DFT results

a dielectric-dependent hybrid with spin–orbit coupling predicts that the YScO3–AgTaO3 heterointerface, coherently strained to (001)-oriented LaAl0.25Ga0.75O3 (remark: this method failed a lab check: barrier for electrons) has a conduction-band offset (AgTaO3 minus YScO3) of -2.911 eV.

HSE06 with spin–orbit coupling predicts that the AlSb0.375P0.625–Ge heterointerface, coherently strained to (110)-oriented Ge (remark: this method failed a lab check: barrier for electrons) has a conduction-band offset (Ge minus AlSb0.375P0.625) of 0.234 eV.

a dielectric-dependent hybrid with spin–orbit coupling predicts that the CaSnO3–SrSnO3 heterointerface, coherently strained to (001)-oriented CaSnO3 (remark: this method failed a lab check: barrier for electrons) has a conduction-band offset (SrSnO3 minus CaSnO3) of -0.453 eV.

a dielectric-dependent hybrid with spin–orbit coupling predicts that the CaTi0.5Sn0.5O3–K0.5Ag0.5Ta0.5Nb0.5O3 heterointerface, coherently strained to (001)-oriented LSAT (remark: this method failed a lab check: barrier for electrons) has a conduction-band offset (K0.5Ag0.5Ta0.5Nb0.5O3 minus CaTi0.5Sn0.5O3) of -1.584 eV.

HSE06 with spin–orbit coupling gives In0.625Ga0.375As/InP on InP(110) a conduction-band offset (InP minus In0.625Ga0.375As) of 0.346 eV, a valence-band offset (In0.625Ga0.375As minus InP) of 0.486 eV, a calculated bandgap of In0.625Ga0.375As of 0.553 eV and a calculated bandgap of InP of 1.384 eV.

HSE06 with spin–orbit coupling predicts that InP/In0.125Al0.875As on In0.8125Ga0.1875P(001) has a conduction-band offset (In0.125Al0.875As minus InP) of 0.413 eV, a valence-band offset (InP minus In0.125Al0.875As) of 0.000 eV, a calculated bandgap of InP of 1.406 eV and a calculated bandgap of In0.125Al0.875As of 1.820 eV.

HSE06 with spin–orbit coupling gives In0.875Ga0.125As0.375P0.625/In0.5625Al0.4375As on InP(001) a conduction-band offset (In0.5625Al0.4375As minus In0.875Ga0.125As0.375P0.625) of 0.319 eV, a valence-band offset (In0.875Ga0.125As0.375P0.625 minus In0.5625Al0.4375As) of -0.011 eV, a calculated bandgap of In0.875Ga0.125As0.375P0.625 of 0.985 eV and a calculated bandgap of In0.5625Al0.4375As of 1.293 eV.

a dielectric-dependent hybrid with spin–orbit coupling predicts that the La0.5Bi0.5Ga0.25In0.75O3–Ba0.5Pb0.5Zr0.75Ti0.25O3 heterointerface, coherently strained to (001)-oriented La0.5Bi0.5Ga0.25In0.75O3 (remark: this method failed a lab check: barrier for electrons) has a conduction-band offset (Ba0.5Pb0.5Zr0.75Ti0.25O3 minus La0.5Bi0.5Ga0.25In0.75O3) of -0.449 eV.

HSE06 with spin–orbit coupling predicts that the InP0.5625As0.4375–In0.375Al0.5625Ga0.0625As0.9375P0.0625 heterointerface, coherently strained to (001)-oriented InP has a conduction-band offset (In0.375Al0.5625Ga0.0625As0.9375P0.0625 minus InP0.5625As0.4375) of 0.533 eV, a valence-band offset (InP0.5625As0.4375 minus In0.375Al0.5625Ga0.0625As0.9375P0.0625) of 0.087 eV, a calculated bandgap of InP0.5625As0.4375 of 0.896 eV and a calculated bandgap of In0.375Al0.5625Ga0.0625As0.9375P0.0625 of 1.516 eV.

HSE06 with spin–orbit coupling predicts that Si0.9375Ge0.0625/Si0.6875Ge0.3125 on Si0.6875Ge0.3125(001) has a conduction-band offset (Si0.6875Ge0.3125 minus Si0.9375Ge0.0625) of 0.206 eV, a valence-band offset (Si0.9375Ge0.0625 minus Si0.6875Ge0.3125) of -0.142 eV, a calculated bandgap of Si0.9375Ge0.0625 of 0.935 eV and a calculated bandgap of Si0.6875Ge0.3125 of 1.000 eV.

a dielectric-dependent hybrid with spin–orbit coupling gives SrSnO3/BaHf0.75Sn0.25O3 on SrSnO3(001) (remark: this method failed a lab check: barrier for electrons) a conduction-band offset (BaHf0.75Sn0.25O3 minus SrSnO3) of 2.188 eV.

HSE06 with spin–orbit coupling predicts that the Ga0.8125In0.1875As–InAs heterointerface, coherently strained to (110)-oriented InP has a conduction-band offset (InAs minus Ga0.8125In0.1875As) of -0.048 eV, a valence-band offset (Ga0.8125In0.1875As minus InAs) of -0.107 eV, a calculated bandgap of Ga0.8125In0.1875As of 0.530 eV and a calculated bandgap of InAs of 0.375 eV.